Computed values

orthorhombic Al3In2PAs4 [Imm2, orthorhombic]
functional: GGA-PBEsol
largest Al–ligand distance in the first coordination shell: 2.478 Å

tetragonal TaPb2FeO6 [I4/m, tetragonal]
functional: GGA-PBEsol
remark: not the ground state
volume: 13 A^3/atom

AgZn5 [F-43m]
functional: r²SCAN
volume: 15 A^3/atom

tetragonal V7Ta [I4/mmm, tetragonal]
functional: PET-MAD-S 1.6 (machine-learned potential)
volume: 14 A^3/atom

monoclinic HgSn2Pb2S5 [Cm, monoclinic]
functional: DFT-LDA
remark: doubtful: it includes the strain energy of another functional's geometry
formation enthalpy: -0.5 eV atom⁻¹

rhombohedral Sr2NaKCl6 [R3, rhombohedral], +2.25% axial strain along [11-20] at fixed cross-section
functional: r²SCAN
me*: 0.45 m_e

tetragonal Co4TaSi5 [P4/mmm, tetragonal]
functional: GGA-PBEsol
B0: 226 GPa

rhombohedral Al10MgO16 [R3m, rhombohedral], +1.6% [1-100] uniaxial strain
functional: evGW0@r²SCAN
calculated lowest direct bandgap: 7.924 eV

ZrPd7 [Fm-3m], at 3 GPa
functional: optPBE-vdW
volume: 16 A^3/atom

orthorhombic NiPtCo4Fe4 [Amm2, orthorhombic], -4.5% axial strain along [001] at fixed cross-section
functional: r²SCAN
mean density of states in a window of roughly ±0.2 eV centred on EF: 0.725 states/eV per atom
near-EF spin polarization: -68.42 %
maximum spin magnetic moment on a single atom: 2.898 μB

NiAgGa4 [P4/mmm], -3% uniaxial strain along [001]
functional: DFT-LDA
mean density of states in a window of roughly ±0.2 eV centred on EF: 0.342 states/eV per atom

PtNi6Au [P4/mmm], -0.75% biaxial strain in the (001) plane
functional: GGA-PBEsol
volume: 12 A^3/atom